Calculated properties

| compound | symmetry | case | functional | remark | result |
|---|---|---|---|---|---|
| Cu₂LiS₃SeTa | Cm, no. 8 | - | GGA-PBEsol | - | K_0 25 GPa |
| ScRhSi3 | Cmmm | Pt substituting for Rh, 10% Pt | r²SCAN | - | density of states N(E) averaged over approximately E_F ± 0.4 eV 0.386 states/eV per atom |
| CaCu2O4 | Pmna | - | AM05 | doubtful: it includes the strain energy of another functional's geometry | E_f -1.24 eV/atom |
| AlC₄HfNb₆ | P6̄m2, no. 187 | neutral hafnium on the niobium site (site 2 of 3), 48 atoms per supercell | r²SCAN-L | - | density of states N(E) averaged over approximately E_F ± 0.4 eV 0.460 states/eV per atom |
| W2SSeTe2 | P3m1 | Sb substituting for Te (site 1 of 2), 25% Sb | rev-vdW-DF2 | - | a-axis length 3.337 angstrom; lattice constant c 13.66 angstrom; ⟨d_NN⟩ (dopant site, 3-fold coordination) 2.853 angstrom; ΔV_atom/V_atom -0.809 % |
| BaGe₂YZn₂ | - | (112̄0) thin film, approximately 8 Å thick, indexed in the ordered unit cell, with Cd on the outermost Zn sites | r²SCAN | - | density of states N(E) averaged over approximately E_F ± 0.2 eV 0.595 states/eV per atom |
| CdFHO | Pmn2₁, no. 31 | (100)-oriented surface, 12.1 Å thick film | HSE | - | film thickness (nucleus to nucleus) 10.83 angstrom; minimum interatomic distance 0.970 angstrom |
| Au₄Fe | I4/mmm, no. 139 | (001)-oriented surface, 9.9 Å thick film | PBEsol+DMFT | - | largest paramagnetic-state d-shell local moment at long times 2.758 μ_B; largest unscreened (instantaneous) d-shell local moment 2.882 μ_B |
| Co₅Ga₄Mn | P4/mmm, no. 123 | (110)-oriented surface, 8.0 Å thick film | HSE | - | theoretical band-gap energy 0.00 eV |
| Hf5Co4Pd | P4/mmm | neutral Pd-on-Hf antisite (site 1 of 3), 40-atom cell | r²SCAN+rVV10 | doubtful | net spin magnetization integrated over the cell 12.76 μ_B |
| As₂In₇P₅ | I4̄m2, no. 119 | gallium-for-indium substitution (site 2 of 4), 1 of 14 replaced | GGA-PBEsol | - | substitution energy -0.23 eV |
| AsS₅Y₆ | C2/m, no. 12 | - | DFT-LDA | - | theoretical band-gap energy 0.00 eV |